Calculated properties

GGA-PBEsol gives InAl3Ga2N6 [Cm] a highest zone-centre vibration of the computed cell of 737.1 cm⁻¹ and an energy of mixing from InGa5N6 and InAl5N6 in the P31m structure of -5.907 meV/atom.
r²SCAN predicts that RbSnBr3 [R-3c] has a highest zone-centre vibration of the computed cell of 151.5 cm⁻¹.
MACE-MPA-0 (machine-learned potential) predicts that Au₂SrSnCl₆ [R-3, rhombohedral] (remark: doubtful: it relaxed to a cell whose proportions differ from the given one's by over 8%) has a highest zone-centre vibration of the computed cell of 231.2 cm⁻¹.
r²SCAN gives Cs₂RbKClF₃ [Pm, monoclinic] a highest zone-centre vibration of the computed cell of 212.2 cm⁻¹ and an energy of mixing from Cs2RbKF4 and Cs2RbKCl4 in the P2/m structure of 50.11 meV/atom.
rVV10 predicts that ScSeCl [Pmmn, orthorhombic] has a highest zone-centre vibration of the computed cell of 306.7 cm⁻¹.
r2SCAN+D3(BJ) gives Cs2Rb2AuIBr2 [Cmmm] a highest zone-centre vibration of the computed cell of 87.34 cm⁻¹.
rVV10 predicts that In₂O₂ClBr [Pmm2, orthorhombic] has a highest zone-centre vibration of the computed cell of 592.5 cm⁻¹.
r²SCAN predicts that SrZrN₂ [R-3m, rhombohedral] has a highest zone-centre vibration of the computed cell of 598.3 cm⁻¹.
PET-MAD-S 1.6 (machine-learned potential) predicts that Ta₃W₂Rh [P4/mmm, tetragonal] has a highest zone-centre vibration of the computed cell of 184.6 cm⁻¹.
PET-OMat-S (machine-learned potential) predicts that LaCuAl₃ [Fmm2, orthorhombic] has a highest zone-centre vibration of the computed cell of 325.5 cm⁻¹.
GGA-PBEsol gives Cs₃La₃Te₅S [Cm, monoclinic] a highest zone-centre vibration of the computed cell of 189.1 cm⁻¹ and an energy of mixing from CsLaTe2 and CsLaS2 in the R3m structure of 8.696 meV/atom.
r²SCAN predicts that Na₃VO₈ [I-42m, tetragonal] has a highest zone-centre vibration of the computed cell of 959.6 cm⁻¹.
r²SCAN gives RbCsMgBr₃Cl [Imm2, orthorhombic] a highest zone-centre vibration of the computed cell of 228.3 cm⁻¹ and an energy of mixing from RbCsMgCl4 and RbCsMgBr4 in the I4mm structure of -7.705 meV/atom.
GGA-PBEsol gives Cs₂RbKCl₂F₂ [P2/m, monoclinic] a highest zone-centre vibration of the computed cell of 201.7 cm⁻¹.
r²SCAN predicts that Zr2SiGeO8 [I-4m2] has a highest zone-centre vibration of the computed cell of 976.1 cm⁻¹ and an energy of mixing from ZrSiO4 and ZrGeO4 in the I41/amd structure of 6.480 meV/atom.
PET-OMat-S (machine-learned potential) gives Zr4LiAg [P4/mmm] a highest zone-centre vibration of the computed cell of 367.9 cm⁻¹.
r²SCAN gives SrSn4Se2S3 [Imm2] a highest zone-centre vibration of the computed cell of 225.6 cm⁻¹.
MACE-MPA-0 (machine-learned potential) predicts that Y3AlIn2O9 [Cc] has a highest zone-centre vibration of the computed cell of 646.8 cm⁻¹ and an energy of mixing from YInO3 and YAlO3 in the P63cm structure of -3.072 meV/atom.
r²SCAN gives Zr₂Rh₂AsP [P-4m2, tetragonal] a highest zone-centre vibration of the computed cell of 291.8 cm⁻¹ and an energy of mixing from ZrRhAs and ZrRhP in the F-43m structure of 4.460 meV/atom.
HSE06+D3 predicts that Y₄SeS₃Cl₄ [Fmm2, orthorhombic] has a highest zone-centre vibration of the computed cell of 325.9 cm⁻¹ and an energy of mixing from YSCl and YSeCl in the Pmmn structure of 3.748 meV/atom.
HSEsol gives AgPbBr₂Cl [Pm, monoclinic] a highest zone-centre vibration of the computed cell of 177.7 cm⁻¹ and an energy of mixing from AgPbBr3 and AgPbCl3 in the Pm structure of 3.333 meV/atom.
r²SCAN gives RbTaF3 [Pm-3m] (remark: doubtful: the cells may be in different spin or electronic states, so their differences needn't come from the stated change) a highest zone-centre vibration of the computed cell of 440.2 cm⁻¹.
HSE predicts that Zn₃HgS₃Se [Amm2, orthorhombic] has a highest zone-centre vibration of the computed cell of 320.3 cm⁻¹.
SevenNet-0 (machine-learned potential) predicts that PbNbNO₂ [I4cm, tetragonal] has a highest zone-centre vibration of the computed cell of 856.7 cm⁻¹.